Cd on In's site in bixbyite In2O3 in Ia-3 (charge +1, spin 1, on the In site with 6 O at a mean 2.19 Å, about C2 symmetry, nucleus: In with 6 O at 2.13 to 2.22 Å, 4.33 Å from the atom with the most spin, mean of 2 alike) was studied in PBEsol on HSE06 geometries (remark: a lower, rearranged state exists; the isotropic part lacks core polarization), where its ¹¹⁵In isotropic hyperfine constant equals -22.9 MHz and its ¹¹⁵In dipolar hyperfine coupling T (A∥ = A$_{iso}$ + 2T) equals 0.53 MHz.

The (N$_\text{O}$ + V$_\text{In}$) complex in IGZO in P2/m, #10 (Ga and Zn ordered in rows, charge +1, spin 1/2, on the In site with 6 O at a mean 2.19 Å and the O site with 1 Ga and 3 In at a mean 2.15 Å, about C1 symmetry, nucleus: In with 6 O at 2.11 to 2.46 Å, 2.85 Å from the atom with the most spin) was studied in HSE06 (remark: the isotropic part lacks core polarization), where its ¹¹⁵In isotropic hyperfine constant equals 70.3 MHz and its ¹¹⁵In dipolar hyperfine coupling T (A∥ = A$_{iso}$ + 2T) equals 4.32 MHz.